Calculated properties

PBEsol predicts that TiHfN2 (C2/m) has an enthalpy of formation of -1.9 eV per atom.

PET-MAD-S 1.6 (machine-learned potential) predicts that ScInAl2N4 (Imma) has an enthalpy of formation of -1.2 eV per atom.

PET-OMAD-S+D3(BJ) (machine-learned potential) predicts that a two-dimensional (2D) nanosheet of Sb4SeS5 (Cm) (1-layer slab) has an enthalpy of formation of -0.3 eV per atom.

PBE predicts that HfTiNbN3 (I4mm) (remark: doubtful: it includes the strain energy of another functional's geometry) has an enthalpy of formation of -1.6 eV per atom.

PBE gives Li2CuGe (F-43m) an enthalpy of formation of -0.3 eV per atom.

PET-OMAD-S (machine-learned potential) predicts that Sn3Si2GeC6 (Cm) has an enthalpy of formation of 0.5 eV per atom.

PBE predicts that In2Sc3N5 (C2/m) (remark: doubtful: it includes the strain energy of another functional's geometry) has an enthalpy of formation of -1.0 eV per atom.

PET-OMat-S (machine-learned potential) predicts that Sb2Se3 (Pnma) (remark: doubtful: it includes the strain energy of another functional's geometry) has an enthalpy of formation of -0.2 eV per atom. Measurements on it find a formation enthalpy of -128.7 kJ/mol (298.15 K, weighted average of two determinations, calorimetry).

PBEsol predicts that GaPdLi2 (F-43m) has an enthalpy of formation of -0.5 eV per atom.

PBE+D3(BJ) gives Bi4Se5S (Pm) an enthalpy of formation of -0.4 eV per atom.

SevenNet-0 (machine-learned potential) predicts that VFeCoSi (F-43m) has an enthalpy of formation of -0.5 eV per atom.

r²SCAN gives Na4Fe3ZnAs4 (Pmm2) (remark: doubtful: it includes the strain energy of another functional's geometry) an enthalpy of formation of -0.4 eV per atom.